First-principles data

Formula & Symmetry & Case & Method & Substitution energy [eV] \\
\hline
Bi2InSb3Te9 & P3m1 & Zr substituting for Bi (site 1 of 2), 1 in 6 & r²SCAN+D3(BJ) & -1.52 \\
Ca2Pt3CuGa4 & P-4m2 & Na substituting for Ca, 1 in 8 & PBEsol & 1.57 \\
MoFeRh14 & P4/mmm & Ni substituting for Rh (site 2 of 5), 1 in 28 & r²SCAN+rVV10 & -0.05 \\
Ti4Mo2Si5 & C2/c & Ge substitutional on Si (next to 4 Mo, 3 Si and 3 Ti), on 1 of 20 sublattice sites & PBEsol & 0.50 \\